Computed values

Ti2CoAl3 in No. 194, Ru substituting for Co (Ru_Co), 16.7% Ru doping | PBEsol+DMFT | largest paramagnetic-state d-shell local moment at long times: 0.398 Bohr magnetons | maximum equal-time d-shell moment: 1.667 Bohr magnetons
VMo2NbSe8 in No. 187 | PBEsol+DMFT | largest paramagnetic-state d-shell local moment at long times: 0.652 Bohr magnetons | maximum equal-time d-shell moment: 1.904 Bohr magnetons
ZrFe4Al8 in I4/mmm, neutral Al vacancy (14-fold site), 26-atom cell | PBEsol+DMFT | largest paramagnetic-state d-shell local moment at long times: 0.965 Bohr magnetons | maximum equal-time d-shell moment: 1.919 Bohr magnetons
Co8Au in No. 139 | PBEsol+DMFT | largest paramagnetic-state d-shell local moment at long times: 0.882 Bohr magnetons | maximum equal-time d-shell moment: 1.644 Bohr magnetons | quasi-particle mass in units of the bare band mass: 2.370
FeCu4S4 in No. 121, Sn substituting for Fe (Sn_Fe), 1 in every 4 substituted | PBEsol+DMFT | largest paramagnetic-state d-shell local moment at long times: 2.945 Bohr magnetons | maximum equal-time d-shell moment: 3.096 Bohr magnetons
A15 Nb3Pt in Pm-3n, Li substituting for Nb, 1 in 24 | PBEsol+DMFT | largest paramagnetic-state d-shell local moment at long times: 0.159 Bohr magnetons | maximum equal-time d-shell moment: 1.760 Bohr magnetons
Co7Ga in No. 225 | PBEsol+DMFT | largest paramagnetic-state d-shell local moment at long times: 0.657 Bohr magnetons | maximum equal-time d-shell moment: 1.621 Bohr magnetons
RuNi5 in Pmmn, (010) surface, 11.2 Å film | PBEsol+DMFT | largest paramagnetic-state d-shell local moment at long times: 0.423 Bohr magnetons | maximum equal-time d-shell moment: 1.594 Bohr magnetons | quasi-particle mass in units of the bare band mass: 1.927
Ti2Pt2Se5Te3 in No. 156, neutral Se vacancy (V_Se) (site 1 of 5), 36-site supercell | PBEsol+DMFT | largest paramagnetic-state d-shell local moment at long times: 0.512 Bohr magnetons | maximum equal-time d-shell moment: 1.572 Bohr magnetons
alpha-SnS, Ni substituting for Sn (Ni_Sn), 1 in every 16 substituted | PBEsol+DMFT | largest paramagnetic-state d-shell local moment at long times: 0.898 Bohr magnetons | maximum equal-time d-shell moment: 1.036 Bohr magnetons
AgCu2GaS4 in No. 121 | PBEsol+DMFT | largest paramagnetic-state d-shell local moment at long times: 0.027 Bohr magnetons | maximum equal-time d-shell moment: 0.454 Bohr magnetons
HfZrNbS6 in P312 | PBEsol+DMFT | largest paramagnetic-state d-shell local moment at long times: 0.286 Bohr magnetons | maximum equal-time d-shell moment: 1.669 Bohr magnetons | quasi-particle mass in units of the bare band mass: 1.131
CsFeMo2O8 in P-3 | PBEsol+DMFT (remark: not the ground state) | largest paramagnetic-state d-shell local moment at long times: 4.646 Bohr magnetons | maximum equal-time d-shell moment: 4.681 Bohr magnetons
ReFeP (010) surface in No. 62, 7.5-Å-thick slab | PBEsol+DMFT | largest paramagnetic-state d-shell local moment at long times: 1.239 Bohr magnetons | maximum equal-time d-shell moment: 2.043 Bohr magnetons | quasi-particle mass in units of the bare band mass: 1.932
RuWO5 in Pmma, (100) surface, 5.8 Å film | PBEsol+DMFT | largest paramagnetic-state d-shell local moment at long times: 0.474 Bohr magnetons | maximum equal-time d-shell moment: 1.657 Bohr magnetons | quasi-particle mass in units of the bare band mass: 1.259
WMo2VTe8 in Pmm2, neutral V-on-Te antisite (site 2 of 4), 24-atom cell | PBEsol+DMFT | largest paramagnetic-state d-shell local moment at long times: 1.064 Bohr magnetons | maximum equal-time d-shell moment: 2.073 Bohr magnetons
Hf3V3Nb2Co4 in I4/mmm | PBEsol+DMFT | largest paramagnetic-state d-shell local moment at long times: 0.937 Bohr magnetons | maximum equal-time d-shell moment: 2.073 Bohr magnetons | quasi-particle mass in units of the bare band mass: 1.582
Ti2Pd2AlSb in No. 122 | PBEsol+DMFT | largest paramagnetic-state d-shell local moment at long times: 0.067 Bohr magnetons | maximum equal-time d-shell moment: 1.632 Bohr magnetons
SrMnSb2 in No. 129 | PBEsol+DMFT (remark: not the ground state) | largest paramagnetic-state d-shell local moment at long times: 3.480 Bohr magnetons | maximum equal-time d-shell moment: 3.622 Bohr magnetons
La4MnOS6 in No. 186, F substituting for O (F_O), 1 in every 4 substituted | PBEsol+DMFT (remark: not the ground state) | largest paramagnetic-state d-shell local moment at long times: 4.761 Bohr magnetons | maximum equal-time d-shell moment: 4.787 Bohr magnetons
SrTi4O8 in R-3m, Y substituting for Sr, 1 in 4 | PBEsol+DMFT | largest paramagnetic-state d-shell local moment at long times: 0.760 Bohr magnetons | maximum equal-time d-shell moment: 1.410 Bohr magnetons
zinc-blende MgSe in No. 216, Cr substituting for Mg (Cr_Mg), 12.5% Cr doping | PBEsol+DMFT | largest paramagnetic-state d-shell local moment at long times: 3.919 Bohr magnetons | maximum equal-time d-shell moment: 3.975 Bohr magnetons
CaMn6As4 in No. 187, neutral Ca-on-As antisite defect (Ca_As) (9-fold site), 33-site supercell | PBEsol+DMFT (remark: not the ground state) | largest paramagnetic-state d-shell local moment at long times: 3.341 Bohr magnetons | maximum equal-time d-shell moment: 3.528 Bohr magnetons
NbOsSb in No. 216 | PBEsol+DMFT | largest paramagnetic-state d-shell local moment at long times: 0.000 Bohr magnetons | maximum equal-time d-shell moment: 1.671 Bohr magnetons
CrSbSe in No. 198, neutral Sb vacancy (V_Sb), 24-site supercell | PBEsol+DMFT | largest paramagnetic-state d-shell local moment at long times: 3.968 Bohr magnetons | maximum equal-time d-shell moment: 4.101 Bohr magnetons
Mn4GaAl in No. 65 | PBEsol+DMFT | largest paramagnetic-state d-shell local moment at long times: 0.422 Bohr magnetons | maximum equal-time d-shell moment: 2.039 Bohr magnetons | quasi-particle mass in units of the bare band mass: 1.540
MnCo8 in I4/mmm, (001) surface, 3.5 Å film | PBEsol+DMFT | largest paramagnetic-state d-shell local moment at long times: 3.940 Bohr magnetons | maximum equal-time d-shell moment: 4.018 Bohr magnetons
WCr4Al in No. 216 | PBEsol+DMFT | largest paramagnetic-state d-shell local moment at long times: 0.164 Bohr magnetons | maximum equal-time d-shell moment: 1.920 Bohr magnetons
FeCo3Al2 in No. 123, Cu substituting for Co (Cu_Co) (8-fold site), 1 in every 12 substituted | PBEsol+DMFT | largest paramagnetic-state d-shell local moment at long times: 2.517 Bohr magnetons | maximum equal-time d-shell moment: 2.744 Bohr magnetons
Zr3MnAl3Si2 in P-62m, (10-10) surface, 5.7 Å film | PBEsol+DMFT | largest paramagnetic-state d-shell local moment at long times: 0.798 Bohr magnetons | maximum equal-time d-shell moment: 2.020 Bohr magnetons | quasi-particle mass in units of the bare band mass: 1.319
VMn3Te8 in No. 166 | PBEsol+DMFT | largest paramagnetic-state d-shell local moment at long times: 3.260 Bohr magnetons | maximum equal-time d-shell moment: 3.463 Bohr magnetons
FePtPd2Ni4 in No. 47 | PBEsol+DMFT | largest paramagnetic-state d-shell local moment at long times: 2.751 Bohr magnetons | maximum equal-time d-shell moment: 2.910 Bohr magnetons